MoOCl4* dissociation to MoCl4* + O* on CH3/Mo(321) with 7.2 CH3 species/nm² (1.11 nm² cell) was studied in harmonic transition-state theory on RPBE//rev-vdW-DF2 (remark: the barrier may be too high, as the path starts above the reactants' lowest state; the layer rearranges into a higher form than its reference, and a lower one may exist; the search may have missed a lower arrangement of the layer; any barrier to entering the layer is left out; may be too fast, as any rise to the separated fragments isn't counted), where its common logarithm of the reaction probability per surface collision from the gas phase at 300 °C, layer blocking not included equals -19.8.

the reaction (CH3)2NNH2* → N(CH3)2* + NH2* on Ir(111) precovered with 2.5 Me-amd per nm² (1.61 nm² cell, Me-amd: N,N'-dimethylacetamidinate) was studied in harmonic transition-state theory on optB88-vdW//rev-vdW-DF2 (remark: the same calculation in rev-vdW-DF2 missed its lab check on clean surfaces' barriers; any barrier to entering the layer is left out; may be too fast, as any rise to the separated fragments isn't counted), where its common logarithm of the reaction probability per surface collision from the gas phase at 300 °C, layer blocking not included equals 0.0.